First-principles data

Calculations on TiCu2Ga (Fm-3m) with r2SCAN yield an electron-phonon coupling strength λ of 0.323 and an electronic mean free path ℓ at 300 K of 6.483 nm.

With PBEsol, we obtain for TiTaWRh (F-43m) an electron-phonon coupling strength λ of 0.161 and an electronic mean free path ℓ at 300 K of 16.82 nm.

With r2SCAN, we obtain for Ti2O (Pnnm) an electron-phonon coupling strength λ of 0.186 and an electronic mean free path ℓ at 300 K of 9.468 nm.

With r2SCAN, we obtain for V4ZnAlC2 (P-6m2) (remark: doubtful: the k-mesh, or the interpolation on it, may be too coarse) an electron-phonon coupling strength λ of 0.464.

Calculations on TiRuAgPt (Pmmm) with PBEsol (remark: doubtful: the cell's symmetry or starting geometry may have kept it from a lower structure) yield an electron-phonon coupling strength λ of 0.593 and an electronic mean free path ℓ at 300 K of 3.513 nm.

With r2SCAN, we obtain for Ti3CuB4 (Pmmm) an electron-phonon coupling strength λ of 0.432 and an electronic mean free path ℓ at 300 K of 9.676 nm.

Calculations on TiNb2 (Fd-3m) (lattice parameters set to TiW2 values) with PBEsol (remark: doubtful) yield an electron-phonon coupling strength λ of 1.241 and an electronic mean free path ℓ at 300 K of 1.223 nm.

Calculations on HfZr3 (Pmm2) with r2SCAN yield an electron-phonon coupling strength λ of 0.481 and an electronic mean free path ℓ at 300 K of 4.211 nm.